First-principles data

β-ZrSi, Si-site Al, sublattice concentration 1/12
functional: LDA
remark: doubtful: it includes the strain energy of another functional's geometry
ΔE_sub: 0.8 eV